Computed values

orthorhombic Lu₂Pt in Pnma, no. 62; r²SCAN; formation energy per atom -1.07 eV per atom
hexagonal La₃Rh₂AgIn₃ in P-62m, no. 189; r²SCAN; formation energy per atom -0.71 eV per atom
tetragonal La₄CoTe₂ in I4/mmm, no. 139; GGA-PBEsol; formation energy per atom -0.89 eV per atom
tetragonal CaRhAsF in P4/nmm, no. 129; SOGGA (remark: doubtful: it includes the strain energy of another functional's geometry); formation energy per atom -1.94 eV per atom
hexagonal Co₃PdNi₂ in P-6m2, no. 187; HSE (remark: doubtful: it includes the strain energy of another functional's geometry); formation energy per atom 0.03 eV per atom
rhombohedral BaCa₂Zn₂Ga₂ in R-3m, no. 166; HSE (remark: doubtful: it includes the strain energy of another functional's geometry); formation energy per atom -0.36 eV per atom
orthorhombic ordered LaSe₀.₅S₀.₅Te₂ in Amm2, no. 38; r2SCAN+D3(BJ); formation energy per atom -1.49 eV per atom
triclinic In₄AlBP₄As₂ in P1, no. 1; r²SCAN; formation energy per atom -0.30 eV per atom
monoclinic Ca₂Ru₃O₈ in C2/m, no. 12; HSE (remark: doubtful: it includes the strain energy of another functional's geometry); formation energy per atom -1.67 eV per atom
tetragonal Nb₂CoIr₅ in I4/mmm, no. 139; BEEF-vdW; formation energy per atom -0.53 eV per atom
La2SeS3 in Imm2; MACE-MPA-0+D3(BJ) (machine-learned potential); formation energy per atom -1.93 eV per atom
monoclinic FeCoPt₅Ni₃ in Cm, no. 8; OFR2 (remark: doubtful: it includes the strain energy of another functional's geometry); formation energy per atom -0.14 eV per atom